Calculated properties

* gas-phase reaction W(CH₃)₄(NH₂)₂ + NH₃ → W(CH₃)₃(NH₂)₃ + CH₄: ωB97X-D3(BJ) change in entropy from reactants to products at 298 K and 1 bar -12.0 J/(mol K), ZPE correction to ΔH_rxn 1.7 kJ mol⁻¹
* the gas-phase protolysis Sn(N(CH3)2)4 + HI → Sn(N(CH3)2)3I + HN(CH3)2: ωB97X-D3(BJ) change in entropy from reactants to products at 298 K and 1 bar 26.2 J/(mol K), ZPE correction to ΔH_rxn 17.6 kJ mol⁻¹
* gas-phase reaction Co(tmeda)Cl₂ + NH₂ → Co(CH₃N(CH₂)CH₂CH₂N(CH₃)CH₃)Cl₂ + NH₃, tmeda: tetramethylethylenediamine: ωB97X-D3(BJ) (remark: spin-contaminated) change in entropy from reactants to products at 298 K and 1 bar -8.6 J/(mol K), ZPE correction to ΔH_rxn 7.8 kJ mol⁻¹
* gas-phase reaction TaF₅ + CH₃CH₂OH → Ta(CH₃CH₂O)F₄ + HF: ωB97X-D3(BJ) change in entropy from reactants to products at 298 K and 1 bar -5.1 J/(mol K), ZPE correction to ΔH_rxn -6.4 kJ mol⁻¹
* gas-phase reaction Ti(CH₃)Cl₃ + N₂H₄ → Ti(NH₂NH)(CH₃)Cl₂ + HCl: ωB97X-D3(BJ) change in entropy from reactants to products at 298 K and 1 bar -9.3 J/(mol K), ZPE correction to ΔH_rxn -12.2 kJ mol⁻¹
* the gas-phase ligand exchange SiH2I2 + SiCl(CH3)3 → SiHClI2 + SiH(CH3)3: ωB97X-D3(BJ) change in entropy from reactants to products at 298 K and 1 bar 5.4 J/(mol K), ZPE correction to ΔH_rxn 0.0 kJ mol⁻¹
* the gas-phase ligand exchange TaH2F3 + AlH3 → TaH3F2 + AlH2F: ωB97X-D3(BJ) change in entropy from reactants to products at 298 K and 1 bar 14.7 J/(mol K), ZPE correction to ΔH_rxn 2.9 kJ mol⁻¹
* gas-phase reaction Ta(CH₃)₃Cl₂ + HI → Ta(CH₃)₃ClI + HCl: ωB97X-D3(BJ) change in entropy from reactants to products at 298 K and 1 bar 5.3 J/(mol K), ZPE correction to ΔH_rxn 2.1 kJ mol⁻¹